First-principles data

Task: estimate the DFT (r2SCAN) result for CsHgScCl$_6$ [P312, #149] (remark: doubtful).
Answer: orientationally averaged effective hole mass (harmonic average) 5.363 m₀

Task: estimate the TPSS result for HgIn$_4$P$_4$Se [R3m, #160] (constrained to the HgIn$_4$P$_4$S lattice).
Answer: orientationally averaged effective hole mass (harmonic average) 0.148 m₀

Q: What does DFT (LDA) give for Se$_2$S [C2, #5] (remark: doubtful)?
A: The orientationally averaged effective hole mass (harmonic average) is 0.452 m₀.

Task: estimate the AM05 result for Pb$_4$SnSe$_3$Te$_2$ [I4mm, #107].
Answer: orientationally averaged effective hole mass (harmonic average) 0.222 m₀

Task: estimate the r²SCAN+D3(BJ) result for C24H15NF6O8S8 [P-1] (remark: doubtful: the cell isn't fully relaxed).
Answer: orientationally averaged effective hole mass (harmonic average) 1.998 m₀, Hill shear modulus 12.06 GPa, isotropic Young's modulus in the Voigt–Reuss–Hill (VRH) scheme 31.48 GPa and ν$_H$ 0.305

Task: estimate the r²SCAN+D3(BJ) result for C$_6$Al$_2$Cl$_{10}$N$_2$S$_4$ [P$\bar{1}$, #2] (+1% uniaxial strain parallel to [001]) (remark: doubtful).
Answer: orientationally averaged effective hole mass (harmonic average) 3.276 m₀

Q: What does DFT (r2SCAN) give for Pb$_3$CdS$_4$ [P4/mmm, #123]?
A: The orientationally averaged effective hole mass (harmonic average) is 0.133 m₀.

Task: estimate the r²SCAN+D3(BJ) result for CClN [Pmmn] (at 1.5 GPa) (remark: doubtful).
Answer: orientationally averaged effective hole mass (harmonic average) 2.593 m₀

Q: What does DFT-PBEsol give for Ta3N5 [Cmcm] (+3% uniaxial strain along [100], other dimensions held) (remark: doubtful)?
A: The orientationally averaged effective hole mass (harmonic average) is 0.560 m₀.

Q: What does DFT-PBEsol give for Cu$_2$CaSiTe$_4$ [I$\bar{4}$2m, #121]?
A: The orientationally averaged effective hole mass (harmonic average) is 0.477 m₀.

Task: estimate the DFT-PBEsol result for ordered MgW$_{0.5}$Mo$_{0.5}$N$_2$ [P$\bar{6}$m2, #187].
Answer: orientationally averaged effective hole mass (harmonic average) 0.389 m₀

Task: estimate the WC result for Li$_2$Ba$_2$AsBi [P$\bar{6}$m2, #187].
Answer: orientationally averaged effective hole mass (harmonic average) 0.207 m₀